Calculations on Cr<sub>7</sub>Sn [I4/mmm, no. 139] with PBEsol (remark: doubtful; without LO-TO splitting) yield a top zone-centre optical mode of 314 cm⁻¹. With PET-MAD-S 1.6 (machine-learned potential), we obtain for Ba<sub>2</sub>Pt<sub>4</sub>CuGe<sub>3</sub> [P-4m2, no. 115] (remark: without LO-TO splitting) a top zone-centre optical mode of 185 cm⁻¹. Calculations on LaIr<sub>2</sub>In<sub>9</sub> [P6/mmm, no. 191] with MACE-MPA-0 (machine-learned potential) (remark: without LO-TO splitting) yield a top zone-centre optical mode of 223 cm⁻¹. With PBEsol, we obtain for UReB<sub>3</sub> [P6<sub>3</sub>/mmc, no. 194] (ε_[11-20] = +1.6%, uniaxial) (remark: without LO-TO splitting) a top zone-centre optical mode of 948 cm⁻¹. With LDA, we obtain for CrCo2Ni9 [P4/mmm] (remark: without LO-TO splitting) a top zone-centre optical mode of 299 cm⁻¹. With PBEsol, we obtain for Rh<sub>7</sub>Au<sub>2</sub> [P-31m, no. 162] (remark: without LO-TO splitting) a top zone-centre optical mode of 231 cm⁻¹. Calculations on YRh<sub>2</sub>GaPb [P4/nmm, no. 129] with PBEsol (remark: without LO-TO splitting) yield a top zone-centre optical mode of 227 cm⁻¹. With PET-OMAD-S (machine-learned potential), we obtain for ordered In<sub>0.5</sub>Al<sub>0.5</sub>Sb [R3m, no. 160] ((0001) biaxial strain, ε = +1%) (remark: without LO-TO splitting) a top zone-centre optical mode of 306 cm⁻¹. Calculations on Zr2Pt2GaBi [I-42d] with r2SCAN+D3(BJ)-ATM (remark: without LO-TO splitting) yield a top zone-centre optical mode of 231 cm⁻¹. Calculations on Ba<sub>3</sub>SiO [Imma, no. 74] with MACE-MPA-0+D3(BJ) (machine-learned potential) (remark: without LO-TO splitting) yield a top zone-centre optical mode of 291 cm⁻¹. With PET-OMat-S (machine-learned potential), we obtain for Y5AuIn4 [P4/mmm] (remark: without LO-TO splitting) a top zone-centre optical mode of 144 cm⁻¹. Calculations on VPt<sub>5</sub>Ag<sub>2</sub> [I4/mmm, no. 139] with PBEsol (remark: without LO-TO splitting) yield a top zone-centre optical mode of 208 cm⁻¹. Calculations on Hg<sub>3</sub>Zn<sub>3</sub>SeTe<sub>5</sub> [P3m1, no. 156] with Stillinger-Weber (force field) (remark: without LO-TO splitting) yield a top zone-centre optical mode of 291 cm⁻¹. Calculations on CoAuSn<sub>6</sub> [R-3, no. 148] with PBEsol (remark: without LO-TO splitting) yield a top zone-centre optical mode of 252 cm⁻¹. With HSE06+D3(BJ), we obtain for C14H8Te2 [P21/c] (remark: without LO-TO splitting) a top zone-centre optical mode of 3223 cm⁻¹. Calculations on Li<sub>4</sub>UO<sub>5</sub> [I4/m, no. 87] with N12 (remark: without LO-TO splitting) yield a top zone-centre optical mode of 715 cm⁻¹. Calculations on MnCo2Al3 [P4/mmm] with PBEsol (remark: without LO-TO splitting) yield a top zone-centre optical mode of 411 cm⁻¹. Calculations on La<sub>6</sub>C<sub>2</sub>SnSb [Fm-3m, no. 225] with MACE-MPA-0 (machine-learned potential) (remark: without LO-TO splitting) yield a top zone-centre optical mode of 299 cm⁻¹. With PET-MAD-S 1.6 (machine-learned potential), we obtain for TaTi<sub>4</sub>W<sub>5</sub> [P4/mmm, no. 123] (remark: without LO-TO splitting) a top zone-centre optical mode of 277 cm⁻¹. Calculations on Cr₂AgN [#59] with PBEsol (remark: not the ground state; without LO-TO splitting) yield a top zone-centre optical mode of 606 cm⁻¹. With PBEsol, we obtain for NiPdSi [P4/nmm, no. 129] (remark: without LO-TO splitting) a top zone-centre optical mode of 437 cm⁻¹. With EAM (force field), we obtain for Ni<sub>7</sub>Cu<sub>2</sub> [P-62m, no. 189] (remark: without LO-TO splitting) a top zone-centre optical mode of 288 cm⁻¹. Calculations on RuCo<sub>2</sub>CuRh<sub>2</sub>Al<sub>6</sub> [Pmm2, no. 25] with PET-OMat-S (machine-learned potential) (remark: without LO-TO splitting) yield a top zone-centre optical mode of 418 cm⁻¹. Calculations on LaLuAl<sub>2</sub>O<sub>6</sub> [P4/mmm, no. 123] with SevenNet-0 (machine-learned potential) (remark: without LO-TO splitting) yield a top zone-centre optical mode of 853 cm⁻¹.